Simulation summary

Crystal & Space group & System & Functional & Remark & Result \\
\hline
I adatom on Rh(111) already carrying 7.0 Cl atoms/nm² & - & cell cross-section 1.01 nm^2 & r2SCAN+rVV10//rev-vdW-DF2 & the same calculation in rev-vdW-DF2 missed its lab check on clean surfaces; the slab's lower magnetic state isn't used & adsorption energy (negative if bound) -2.18 eV; change in adsorption energy from the clean surface (positive if weaker) 1.44 eV \\
Si(100)-(2×1) surface with all dimers doubly occupied by Cl (one per dimer atom) & - & one impact of a neutral 75 eV Ar atom, incident along the normal, aimed at a point 0.1 Å from the middle of the widest gap between the top atoms, on a line that passes 1.90 Å from Si 1.2 Å below the top and 0.15 Å from Si 2.5 Å below the top, slab at 0 K, at maximum force on the projectile & r2SCAN+rVV10 on r2SCAN geometries & not checked against measurements; one trajectory, not a mean & potential energy (relative to the slab at rest and the projectile far away) 34.64 eV \\
a-In–Ga–Zn–O with cation ratio In:Ga:Zn = 3:2:1 & - & O atom (neighbours In at 2.13 Å (which has 5 O), In at 2.29 Å (5 O), In at 2.32 Å (6 O), In at 2.33 Å (5 O); 2.4 Å from the defect) at an O vacancy (charge 0; the missing O was bonded to 3 In; nearest metals In at 1.9 Å, In at 1.9 Å, In at 2.5 Å, In at 3.0 Å and Ga at 3.4 Å) & r²SCAN & such values missed their lab check; a learned potential made the glass & quadrupole coupling C_Q of ¹⁷O -2.38 MHz; field-gradient asymmetry η 0.48 \\
bare Nb(110) following nitrogen adsorption, 6.5 × 10¹⁴ cm⁻² N added & - & removal of one surface atom as Nb(g), 0.92 nm^2 surface supercell & RPBE//r2SCAN+rVV10 & not checked against measurements; a rebuilt layer, which a real surface needn't reach; an upper bound & removal energy (at the easiest site found, with any ligands taken from the surface) 7.78 eV \\
N on O's site with added H near the interface of amorphous Al2O3 on β-Ga2O3(-201) & - & 3.3 Å into the β-Ga2O3 from interface 1 & HSE06 & one site in one model; shallow levels aren't counted; the passivant doesn't stay bonded at the defect; includes a wider rearrangement of the stack; a more oxidized form may be more stable; a charge that is stable in HSE06 wasn't tried in r2SCAN & stable charge with the Fermi level at the VBM of β-Ga2O3 6 e; stable charge with the Fermi level at the CBM of β-Ga2O3 0.00 e \\
amorphous SiO$_{2}$ surface bearing 4.1 OH groups per nm² & - & reaction O-H* + O-Ni(iPr-amd)* → (O)2Ni* + HiPr-amd (later ligand exchange; following O-H* + Ni(iPr-amd)2 → O-Ni(iPr-amd)* + HiPr-amd; the grafted Ni is bonded to one O of the surface; iPr-amd = N,N'-diisopropylacetamidinato), periodic surface cell, 1.45 nm² & RPBE//r2SCAN+rVV10 & not checked against measurements; one patch of a glass that a learned potential made & reaction energy (to the separated products, at the best site found) 0.88 eV \\
adsorbate-free rutile-type TiO$_{2}$(110) & - & ordered monolayer of the carboxylic acid C12H25NO2 (R-COOH → RCOO* + H*, R = 11-aminoundecyl, H* on a surface anion), 2-molecule cell, 5.23 molecules/nm² & optB88-vdW on rev-vdW-DF2 geometries & this kind of calculation missed its lab check; sensitive to the slab's thickness; such changes were mostly too negative; not every molecule is bonded to the surface; protons moved, so the layer isn't quite the equation's product & change in work function on coating (the step in the vacuum level, with no band bending) -2.15 eV \\
the reaction MoO2(acac)2* → MoO2(acac)* + acac* on Mo(110) precovered with 4.6 H per nm² & - & 1.75 nm² cell, acac: acetylacetonate & RPBE//rev-vdW-DF2 & an adsorbed state may be short-lived; the barrier may be too high, as the path starts above the reactants' lowest state; only an estimate, as no saddle converged; further bonds break past the saddle & activation barrier from the adsorbed reactant 0.87 eV \\
water attack facilitated by H$_{2}$SO$_{4}$(aq) on the SiN_x model cluster Si(NH$_{2}$)$_{2}$(OH)-NHSiH$_{3}$ with rupture of the Si–N bond & - & 3 more waters included explicitly, 1 mol dm⁻³ etchant with its components already associated, proceeds associatively & ωB97M-V/C-PCM//B3LYP-D4 & this method missed its lab check & Gibbs energy of the fourth transition state relative to the separated reactants (H transfer, 25 °C) -51.3 kJ/mol; Gibbs energy of the fourth intermediate relative to the separated reactants (adduct, 25 °C) -62.2 kJ/mol \\
zircon-type hafnium silicate & - & nitrogen-on-oxygen substitution (NO), total magnetic moment 1 μB for q = +4 and 2 μB for q = +3 & HISS & it has rearranged away from the named sites; the same atoms are lower as another defect; one charge is never the lowest (negative U); the spin is unsure; such values missed their lab check & vertical emission energy if radiative (electron capture at charge +4) 4.23 eV; vertical photoionization energy (hole release from charge +4) 3.97 eV \\
zinc oxide & P6$_{3}$mc & substitutional Cd on the Zn site at a mixed-type threading dislocation with b = a + c, b = 1/3⟨11-23⟩, line direction [0001], slip plane (1-100), lowest-energy core found, one defect every 10.4 Å along the line & HSE06 on r2SCAN geometries & the same calculation in r2SCAN missed its lab check in Si; may not be converged with the cell's size & binding energy to the dislocation (positive if they attract, Fermi level 0.14 eV above the valence band) 0.58 eV; binding energy to the dislocation (positive if they attract, Fermi level 2.45 eV above the valence band) 0.58 eV \\
restructured model of amorphous Si$_{3}$N$_{4}$ containing NH$_{2}$ and NH & - & one impact of a neutral 25 eV Ne atom, perpendicular incidence, aimed 0.1 Å off the highest Si atom, path 0.60 Å from H (0.7 Å above the top) and 0.66 Å from N (at the top), substrate at 0 K, depths from the host's highest atom, positive downward, negative above & r2SCAN molecular dynamics & one trajectory, not a mean; a learned potential made the glass & gain in potential energy (at 121.1 fs) 12.86 eV; gain in potential energy (at 363.8 fs) 10.07 eV \\
the reaction W(CO)6(g) + 6 NH3(g) → W(s) + 6 HCN(g) + 6 H2O(g) & - & - & ωB97M(2) with measured sublimation enthalpies & the same calculation in ωB97M-V missed its lab check & reaction enthalpy at 298 K 6.58 eV \\
cadmium telluride & - & silver-on-cadmium substitution (AgCd) & r2SCAN+rVV10 with HSE06 band edges & this method missed its lab check & highest stable charge 0.00 e; lowest stable charge -1 e \\
clean tantalum (110) surface & - & ordered monolayer of the amine C6H7N (R-NH2 → RNH2*, R = phenyl), 2-molecule cell, 3.72 molecules/nm² & optB88-vdW on rev-vdW-DF2 geometries & this kind of calculation missed its lab check; such changes were mostly too negative; noisy by about 0.05 eV; a ring has leant over, and binds through its carbons & change in work function on coating -2.05 eV \\
Zn-doped wurtzite BeO with Zn on 25% of cation sites & - & σ = 0, single SQS configuration, Be$_{36}$Zn$_{12}$O$_{48}$ & r²SCAN & not checked against measurements & longitudinal sound speed along c at open circuit 9.64 km/s \\
a-InZnO (In:Zn = 1:1) & - & In atom (bonded to 6 O; 3.76 Å from the defect) at an O vacancy (charge +2; the missing O was bonded to 2 In and 2 Zn; nearest metals Zn at 2.4 Å, In at 2.5 Å, Zn at 2.7 Å, In at 2.8 Å and Zn at 2.9 Å) & r²SCAN & not checked against measurements; a learned potential made the glass; without the cell's charged background, about 0.2 eV higher per unit of positive charge; with the core hole its sign may differ & initial-state In 1s binding-energy shift (relative to its element's mean in the defect-free film) -0.03 eV; initial-state In 1s binding-energy shift (relative to the same atom without the defect) 0.20 eV \\
a-InZnO (In:Zn = 1:2) & - & O atom (bonded to 2 In and 2 Zn; 2.86 Å from the defect) at an O vacancy holding two H (charge 0; as two H on metals; the missing O was bonded to 1 In and 3 Zn; nearest metals Zn at 1.9 Å, Zn at 2.0 Å, In at 2.1 Å, Zn at 2.7 Å and Zn at 2.9 Å) & r²SCAN & such values missed their lab check; a learned potential made the glass & quadrupole coupling C_Q of ¹⁷O 2.07 MHz; field-gradient asymmetry η 0.29 \\
bixbyite indium oxide & Ia-3 & iridium-on-indium substitution (IrIn), charge +1, spin 1/2, on the In site with 6 O at a mean 2.18 Å, about Ci symmetry, nucleus: Ir with 6 O at 2.00 to 2.06 Å, part of the defect and with the most spin & r2SCAN on HSE06 geometries & - & net spin on the atom (in its Voronoi cell) 0.685 electrons \\
MoBr$_{4}$(ads) → MoBr$_{3}$(ads) + Br(ads) on MoSi$_{2}$(112) (tetragonal, Si termination, Cl precoverage 8.1 nm⁻²) & - & cell cross-section 1.24 nm^2 & harmonic transition-state theory on rev-vdW-DF2 & this method missed its lab check on clean surfaces' barriers; the surface itself rearranges; the layer has a lower arrangement that the search missed; the saddle has no imaginary mode on a rigid slab; the layer rearranges into a higher form than its reference, and a lower one may exist; may include a further rebuilding of the surface; may be too fast, as any rise to the separated fragments isn't counted & log10 of the forward rate constant in s⁻¹ (200 °C) -2.3; log10 of the forward rate constant in s⁻¹ (300 °C) -0.1; log10 of the forward rate constant in s⁻¹ (400 °C) 1.4 \\
oxygen vacancy with 2 incorporated fluorine atoms near the interface of amorphous Al$_{2}$O$_{3}$ on amorphous InGaZnO$_{4}$ & - & in the amorphous InGaZnO$_{4}$, 0.2 Å away from interface 1 & r²SCAN & one site in one model; a lower structure may be missing; not checked against measurements & binding energy (positive if bound) relative to 2 separate atoms of interstitial F 6.3 Å into the amorphous InGaZnO4 (Fermi level at the VBM of amorphous InGaZnO4) 1.54 eV \\
a-GaZnO (Ga:Zn = 1:5) & - & O atom (bonded to 1 Ga and 3 Zn at 1.82 to 2.12 Å), pristine, quenched model 5 & LAK on r2SCAN geometries & such values missed their lab check; a learned potential made the glass & quadrupole coupling C_Q of ¹⁷O -3.47 MHz \\
isolated Mn adatom on Ti(0001) under 3% biaxial compressive strain & - & - & transition-state theory on RPBE with PBEsol's prefactor & not checked against measurements; the adatom is metastable, as it's lower once it enters or rearranges the surface; probably depends on the cell's size; functionals disagree on its spin; the clean slab's structure differs between functionals; only a scale, as the barrier is under 3 kT & rate per path of hopping in the easiest direction (25 °C) 4e+12 s⁻¹; rate per path of hopping in the easiest direction (100 °C) 4.3e+12 s⁻¹; rate per path of hopping in the easiest direction (250 °C) 4.6e+12 s⁻¹; rate per path of hopping in the easiest direction (400 °C) 4.9e+12 s⁻¹ \\
Mo$_{3}$Al & Pm-3n & calcium diffusion via vacancies, at a Mo lattice site with a paired Mo vacancy, rich limits bounded by the pure elements or by spontaneously forming vacancies, no competing compounds included & optB86b-vdW on r2SCAN geometries & the same calculation in r2SCAN missed its lab check; an upper bound; diffusion in real samples may be far faster & activation energy of diffusion with equilibrium vacancies (Mo-rich) 5.80 eV; activation energy of diffusion with equilibrium vacancies (Al-rich) 5.50 eV \\
low-density a-InGaZnO$_{4}$ (ρ = 4.75 g/cm³) & - & O atom (bonded to 2 Ga and 1 Zn; 2.76 Å from the defect) at an O vacancy holding one H (charge -1; as H on metal; the missing O was bonded to 2 In, 1 Ga and 1 Zn; nearest metals In at 1.7 Å, Ga at 2.0 Å, In at 2.4 Å, Zn at 2.7 Å and Zn at 3.4 Å) & r²SCAN & such values missed their lab check; a learned potential made the glass; it may ionize in a larger cell; metals trap two of the electrons, and in HSE06 such forms are almost never as stable as charge +1 & quadrupole coupling C_Q of ¹⁷O 5.10 MHz; field-gradient asymmetry η 0.75 \\
β-Ga2O3 & C2/m & Br on O's site, on the O site with 3 Ga neighbours at a mean 1.91 Å, net spin 1 μB at charge +2 and 0 μB at charge +1 & DD-r2SCAN & one charge is never the lowest (negative U); such barriers missed their lab check, and real ones can be far lower & classical capture barrier from the configuration-coordinate curves (electron capture at charge +2) 1.72 eV \\
corundum (alumina) & - & carbon–gallium complex (CO–GaAl), charge +3, spin 1/2, about C1 symmetry, nucleus: O with 4 Al at 1.85 to 2.01 Å, 2.49 Å from the atom with the most spin & HSE06 & - & isotropic ¹⁷O hyperfine coupling a -17.8 MHz; axial ¹⁷O hyperfine coupling b (A∥ = a + 2b) -7.28 MHz; quadrupole coupling eQVzz/h of ¹⁷O 2.83 MHz; field-gradient asymmetry η 0.28; net spin on the atom (in its Voronoi cell) 0.043 electrons; net s spin on the atom (in its PAW sphere) 0.002 electrons \\
Si0.5Ge0.5(100)-(2×1), with one H on each dimer atom, then modified (added HF: 4.9 per nm²) & - & recoil ejection of GeH2SiF3 from the surface, kick along the outward normal to the group GeH2SiF3 as a whole, which has 1 Ge-Si bond to the surface and whose Ge lies 1.66 Å below the highest atom, 1.22 nm² cell at 0 K & r2SCAN molecular dynamics & not checked against measurements; may be off, as the trajectory didn't conserve energy well; a weaker kick sends it skimming sideways, and might free it in the end; the threshold for a recoil of one of its atoms alone could be quite different & threshold recoil energy 4.44 eV; ratio of the threshold recoil energy to the frozen-atom removal energy 1.58 \\
TiSi & Pnma & Fe on Ti's site & r²SCAN & - & Bader charge of Fe 0.34 e; magnetic moment of Fe 2.66 μB; relaxation volume -3.0 Å³; shortest Fe-Si distance 2.51 Å; shortest Fe-Ti distance 3.17 Å \\
a-GaZnO (Ga:Zn = 5:1) & - & O atom (neighbours Ga at 1.84 Å (which has 4 O), Ga at 1.91 Å (5 O), Ga at 1.98 Å (5 O)), no defects, quench #5, broadening = 1 eV, energy calibrated to expt. ZnO peak & LAK with a full core hole on r2SCAN geometries & not checked against measurements; a learned potential made the glass & peak cross-section of the O K-edge absorption (1st of 3 peaks) 1.56 Mb; peak cross-section of the O K-edge absorption (2nd of 3 peaks) 0.54 Mb; peak cross-section of the O K-edge absorption (3rd of 3 peaks) 0.53 Mb \\
Mn-doped β-Ga$_{2}$O$_{3}$ (C2/m, 8.33% of Ga sites substituted, 3.2×10²¹ cm⁻³) & - & periodic array of neutral dopants, site beside 6 O, at the undoped r2SCAN lattice, site symmetry m & r²SCAN & not checked against measurements; another form is close in energy, and other methods may prefer it & mean nearest-neighbor distance of Mn 2.020 Å; shortest nearest-neighbor distance of Mn 1.895 Å; longest nearest-neighbor distance of Mn 2.142 Å; displacement of Mn from the lattice site 0.01 Å; magnetic moment per dopant 4 μB; mean nearest-neighbor distance of the replaced atom in the undoped host 1.998 Å \\
MFM capacitor at V = 0 (film: Pca21 Hf$_{0.5}$Zr$_{0.5}$O$_{2}$ (001), both electrodes: W (110)) & - & 10 cation layers, ordered cation arrangement, mismatch taken up by straining the bcc W, abrupt interfaces, no domain walls, P = 0 taken at cubic fluorite & LDA on r2SCAN+rVV10 geometries & the same calculation in r2SCAN+rVV10 missed its lab check; includes any change in the interface's bonding & change in the electron barrier on polarization switching (pointing away from the electrode minus toward it) -0.44 eV \\